Simulation summary

When a (001)-oriented surface of Ti<sub>2</sub>ZnO (titanium zinc oxide) [No. 63] (film thickness 10.3 Å) is calculated with HSE, the work function φ is 3.66 eV.
When a slab model of the (001) surface of Pt<sub>6</sub>Ni<sub>2</sub>Al intermetallic (approximately 8 Å thick, indexed in the ordered unit cell, with Rh on the outermost Pt sites) is calculated with rMS-RPBEl, the work function φ is 4.51 eV.